Computed values

At the rev-vdW-DF2//r2SCAN+rVV10 level, the reaction O-H* + HfCl4 → O-HfCl3* + HCl at a full inhibitor layer of 1-hexyne (bound by BuCCH + OH* → C6H9* + H2O; 5.0 per nm²), less one molecule per cell, on amorphous HfO₂ with 6.7 OH/nm² (slab cell with a surface area of 1.19 nm²) (remark: not checked against measurements; from a constrained structure, not a true saddle; one patch of a glass that a learned potential made; the true top may be higher) shows a transition-state energy (relative to the separated reactants) of -0.01 eV, an activation barrier (from the adsorbed state) of 0.50 eV and a shift of the transition-state energy by the inhibitor (inhibited less uninhibited surface, each at its best site) of 1.30 eV.